Computed values

Task: estimate the DFT-r2SCAN result for ScFeRhGe (F-43m) (no spin).
Answer: density 8.31 g cm⁻³, cohesive energy 4.99 eV per atom and DOS at EF 0.067 per eV per atom

Q: What does DFT-r2SCAN give for trigonal Na3BiV2O8 (P-3, No. 147)?
A: The density is 4.03 g cm⁻³, the decomposition energy (negative if stable) is 58 meV per atom and the cohesive energy is 4.90 eV per atom.

Q: What does DFT-r2SCAN give for LiCr5S8 (P-1)?
A: The density is 3.72 g cm⁻³, the decomposition energy (negative if stable) is 9 meV per atom and the cohesive energy is 4.15 eV per atom.

Q: What does DFT-PBE give for tetragonal Mn3Pd2Pt (P4/mmm, No. 123)?
A: The density is 10.84 g cm⁻³, the decomposition energy (negative if stable) is -4 meV per atom, the cohesive energy is 4.46 eV per atom and the DOS at EF is 0.13 per eV per atom.

Q: What does DFT-r2SCAN give for RbMn2SbO (I4mm)?
A: The density is 4.81 g cm⁻³, the cohesive energy is 3.36 eV per atom and the DOS at EF is 0.144 per eV per atom.

Q: What does DFT-r2SCAN give for Sc2Mn3Os (P63/mmc)?
A: The density is 7.61 g cm⁻³, the decomposition energy (negative if stable) is -26 meV per atom, the cohesive energy is 4.60 eV per atom and the DOS at EF is 1.13 per eV per atom.

Task: estimate the DFT-r2SCAN result for orthorhombic TiAlGe (Cmcm, No. 63).
Answer: density 5.20 g cm⁻³, decomposition energy (negative if stable) 46 meV per atom, cohesive energy 4.50 eV per atom and DOS at EF 0.40 per eV per atom

Task: estimate the r2SCAN+rVV10 result for orthorhombic BaPd2Ga (Pmmn, No. 59).
Answer: density 7.51 g cm⁻³, cohesive energy 4.25 eV per atom and DOS at EF 0.325 per eV per atom